First-principles data

| Compound | Symmetry | System | Theory | Remark | Result |
|---|---|---|---|---|---|
| B2 RuAl | - | Cr at the Ru position (CrRu) | PBEsol | not checked against measurements | change in defect formation energy at -1.5% volumetric strain under hydrostatic deformation 19 meV; change in defect formation energy at +1.5% volumetric strain under hydrostatic deformation -22 meV; strain-induced change in formation energy, (001) biaxial strain of -2% 5 meV; strain-induced change in formation energy, (001) biaxial strain of +2% -46 meV; change in defect formation energy at -1% strain under uniaxial stress along [100] 3 meV; change in defect formation energy at +1% strain under uniaxial stress along [100] -7 meV |
| low quartz (SiO₂) | - | As-F pair (AsSi–FO), charge-state-specific ground-state geometry | HSE06 | not checked against measurements | E_f(strained) − E_f(unstrained) for q = -2 at EF = E_VBM, hydrostatic ΔV/V0 = -1.5% 38 meV; E_f(strained) − E_f(unstrained) for q = -2 at EF = E_VBM, hydrostatic ΔV/V0 = +1.5% -45 meV; change in defect formation energy at -2% biaxial strain in the (001) plane for charge state -2, with the Fermi level at the VBM 145 meV; strain-induced shift in formation energy for the lowest-energy defect orientation, uniaxial stress along [100], -1% strain, q = -2, EF = E_VBM 7 meV; strain-induced shift in formation energy for the lowest-energy defect orientation, uniaxial stress along [100], +1% strain, q = -2, EF = E_VBM -112 meV |
| diamond cubic Si | Fd-3m | interstitial Cl, in its lowest form at each charge | HSE06 | - | E_f(strained) − E_f(unstrained) for q = +1 at EF = E_VBM, hydrostatic ΔV/V0 = -1.5% 190 meV; E_f(strained) − E_f(unstrained) for q = +1 at EF = E_VBM, hydrostatic ΔV/V0 = +1.5% -186 meV; ΔEf at -2% biaxial strain in the (001) plane, lowest-energy defect orientation, q = +1, EF = E_VBM 408 meV; ΔEf at +2% biaxial strain in the (001) plane, lowest-energy defect orientation, q = +1, EF = E_VBM -149 meV; strain-induced shift in formation energy for the lowest-energy defect orientation, uniaxial stress along [110], -1% strain, q = +1, EF = E_VBM 70 meV; strain-induced shift in formation energy for the lowest-energy defect orientation, uniaxial stress along [110], +1% strain, q = +1, EF = E_VBM -111 meV |
| β-SiC | - | Zn at the Si position (ZnSi), charge-state-specific ground-state geometry | HSE06 | not checked against measurements | E_f(strained) − E_f(unstrained) for q = -1 at EF = E_VBM, hydrostatic ΔV/V0 = -1.5% 121 meV; E_f(strained) − E_f(unstrained) for q = -1 at EF = E_VBM, hydrostatic ΔV/V0 = +1.5% -122 meV; ΔEf at -2% biaxial strain in the (001) plane, lowest-energy defect orientation, q = -1, EF = E_VBM 74 meV; ΔEf at +2% biaxial strain in the (001) plane, lowest-energy defect orientation, q = -1, EF = E_VBM -404 meV; strain-induced shift in formation energy for the lowest-energy defect orientation, uniaxial stress along [110], -1% strain, q = -1, EF = E_VBM -44 meV; strain-induced shift in formation energy for the lowest-energy defect orientation, uniaxial stress along [110], +1% strain, q = -1, EF = E_VBM -119 meV |
| HfO₂ | Pca2₁ | N-Si pair (NO–SiHf), charge-state-specific ground-state geometry | HSE06 | not checked against measurements | E_f(strained) − E_f(unstrained) for q = +3 at EF = E_VBM, hydrostatic ΔV/V0 = -1.5% -45 meV; E_f(strained) − E_f(unstrained) for q = +3 at EF = E_VBM, hydrostatic ΔV/V0 = +1.5% 14 meV; change in defect formation energy at -2% biaxial strain in the (001) plane for charge state +3, with the Fermi level at the VBM 95 meV; change in defect formation energy at +2% biaxial strain in the (001) plane for charge state +3, with the Fermi level at the VBM -187 meV; formation energy relative to the unstrained crystal at -1% strain under [100] uniaxial stress, charge +3, Fermi energy at the valence band edge 21 meV; formation energy relative to the unstrained crystal at +1% strain under [100] uniaxial stress, charge +3, Fermi energy at the valence band edge -28 meV |
| wurtzite AlN | - | Li at the Al position (LiAl), charge-state-specific ground-state geometry | HSE06 | not checked against measurements | E_f(strained) − E_f(unstrained) for q = -2 at EF = E_VBM, hydrostatic ΔV/V0 = -1.5% 73 meV; E_f(strained) − E_f(unstrained) for q = -2 at EF = E_VBM, hydrostatic ΔV/V0 = +1.5% -82 meV; change in defect formation energy at -2% biaxial strain in the (001) plane for charge state -2, with the Fermi level at the VBM 538 meV; change in defect formation energy at +2% biaxial strain in the (001) plane for charge state -2, with the Fermi level at the VBM -633 meV; strain-induced shift in formation energy for the lowest-energy defect orientation, uniaxial stress along [100], -1% strain, q = -2, EF = E_VBM 108 meV; strain-induced shift in formation energy for the lowest-energy defect orientation, uniaxial stress along [100], +1% strain, q = -2, EF = E_VBM -114 meV |